Computed values

* tetragonal BeOsSi (#107), (110) face, thickness t = 10.5 Å: HSE06 (remark: doubtful: it includes the strain energy of another functional's geometry) surface energy 2.59 J/m²
* Ba6Mg5Ag (Cmmm): HSE06 calculated energy gap 0.00 eV
* rhombohedral hafnium indium carbide (#160), (11-20) face, thickness t = 4.9 Å: PBEsol density of states within about 0.2 eV of the Fermi energy 0.771 states/eV per atom
* Mo3Ti4, slab model of the (10-11) surface, thickness ≈ 11 Å, indexed as {433} in the underlying cubic cell, Nb substituted for the outermost Ti: HSEsol density of states within about 0.2 eV of the Fermi energy 0.948 states/eV per atom
* orthorhombic CsPSSe2 (#71): r²SCAN a-axis length 7.439 Å, b lattice parameter 9.351 Å, unit cell dimension c 9.796 Å
* monoclinic Mn2PdPtTe8 (#12): PET-OMat-S (machine-learned potential) S-wave velocity of the polycrystalline material 1.543 km s⁻¹, Debye temperature from elastic constants 173.9 K
* LiNbO3-type ZnTiO3 (R3c), Mn substituting for Zn, 25% Mn: DSH calculated largest E_g near the Fermi energy 4.405 eV, calculated highest occupied to lowest unoccupied eigenvalue gap 4.405 eV, total spin magnetic moment of the cell 5 μ_B, largest local spin magnetic moment μ_spin 4.626 μ_B [expt.: undoped ZnTiO3 (R-3): band gap = 3.06 eV]
* tetragonal Li3O4U (#139): HSE06 calculated highest occupied to lowest unoccupied eigenvalue gap 3.438 eV, largest local spin magnetic moment μ_spin 1.076 μ_B
* monoclinic Ge3SeSnTe3 (#6), neutral Se-on-Te antisite defect (site 1 of 3), relative to the pure elements, supercell of 32 atoms: HSE06 (remark: doubtful: it includes the strain energy of another functional's geometry) energy of formation -0.11 eV
* InAl3BAs5 (R3m), (11-20) surface, 7.9 Å film: r²SCAN+D3(BJ)-ATM calculated direct gap E_g,dir 1.396 eV
* tetragonal In4Mg9 (#87), Au replacing Mg (site 3 of 3), substituted fraction x = 1/27: r²SCAN density of states within about 0.4 eV of the Fermi energy 0.357 states/eV per atom
* monoclinic Ni7Pt5 (#12): PBEsol isotropic aggregate V_P 4.949 km s⁻¹, S-wave velocity of the polycrystalline material 2.504 km s⁻¹, Debye temperature from elastic constants 359.8 K